When Ga at a substitutional site neighboring Zn at a substitutional site in diamond cubic silicon (Fd$\bar{3}$m) (charge 0, spin 1/2, about Cs symmetry, nucleus: Si with 3 Si at 2.34 to 2.37 Å and 1 Ga at 2.38 Å, 4.53 Å from the atom with the most spin, mean of 2 alike) is calculated with PBEsol on HSE06 geometries (remark: probably depends on the cell's size; the isotropic part lacks core polarization), the isotropic ²⁹Si hyperfine parameter A$_{iso}$ is -2.90 MHz and the b(²⁹Si) (A∥ = a + 2b) is -2.76 MHz.
We ran DD-PBE0 on HSE06 geometries on Mg on Si's site next to interstitial H in 4H-SiC (P63mc) (4H polytype, charge +1, spin 1, on the quasi-cubic site of Si, about Cs symmetry, nucleus: Si with 4 C at 1.86 to 1.88 Å, 1.86 Å from the atom with the most spin, mean of 2 alike) (remark: the isotropic part lacks core polarization) and found that its isotropic ²⁹Si hyperfine parameter A$_{iso}$ is 10.8 MHz and its b(²⁹Si) (A∥ = a + 2b) is -0.57 MHz.
We ran PBEsol on HSE06 geometries on a B substitutional on Si neighboring the Si vacancy in zinc-blende SiGe (F$\bar{4}$3m) (an ordered alloy, charge 0, spin 1/2, about Cs symmetry, nucleus: Si with 4 Ge at 2.41 Å, 6.1 Å from the atom with the most spin) (remark: the isotropic part lacks core polarization) and found that its isotropic ²⁹Si hyperfine parameter A$_{iso}$ is -11.1 MHz and its b(²⁹Si) (A∥ = a + 2b) is -1.44 MHz.
We ran hybrid DFT (HSE06) on a vacancy of Si in alpha-quartz SiO2 (P3221) (charge -1, spin 1/2, about C1 symmetry, nucleus: Si with 4 O at 1.61 to 1.64 Å, 1.64 Å from the atom with the most spin) (remark: this charge is never the stable one; the isotropic part lacks core polarization) and found that its isotropic ²⁹Si hyperfine parameter A$_{iso}$ is 40.0 MHz and its b(²⁹Si) (A∥ = a + 2b) is -1.17 MHz.
We ran r2SCAN on HSE06 geometries on a Ti substitutional on Si in β-silicon nitride (P6$_3$/m) (charge -1, spin 1/2, about Cs symmetry, nucleus: Si with 4 N at 1.67 to 1.76 Å, 2.97 Å from the atom with the most spin) (remark: the isotropic part lacks core polarization) and found that its isotropic ²⁹Si hyperfine parameter A$_{iso}$ is -29.6 MHz and its b(²⁹Si) (A∥ = a + 2b) is -0.94 MHz.
When the O vacancy neighboring the H interstitial in disilicon dinitride oxide (Cmc2$_1$) (charge -2, spin 1/2, about C1 symmetry, nucleus: Si with 3 N at 1.79 to 1.83 Å and 1 Si at 2.29 Å, 2.29 Å from the atom with the most spin) is calculated with hybrid DFT (HSE06) (remark: the isotropic part lacks core polarization), the isotropic ²⁹Si hyperfine parameter A$_{iso}$ is -120 MHz and the b(²⁹Si) (A∥ = a + 2b) is -19.5 MHz.